* a-InGaZnO4, O atom (bonded to 3 Ga; 3.56 Å from the defect) at interstitial H (charge -1; as H on metal; nearest metals Zn at 1.6 Å, Zn at 1.7 Å, Ga at 2.5 Å, Ga at 2.8 Å and In at 3.5 Å): r2SCAN (remark: such values missed their lab check; a learned potential made the glass; usually not the lowest form at this charge; includes a lasting rearrangement of the glass) C_Q(¹⁷O) 5.73 MHz, quadrupolar asymmetry parameter ηQ 0.19